DFT results

Task: estimate the PBEsol on HSE06 geometries result for a vacancy of La next to a vacancy of O in hexagonal La2O3 (P-3m1) (charge -2, spin 1/2, on the O site with 4 La at a mean 2.39 Å, about Cs symmetry, nucleus: La with 6 O at 2.35 to 2.66 Å, 4.02 Å from the atom with the most spin, mean of 2 alike) (remark: the isotropic part lacks core polarization).
Answer: isotropic HFCC for lanthanum-139 265 MHz and b(¹³⁹La) (A∥ = a_iso + 2b) 24.1 MHz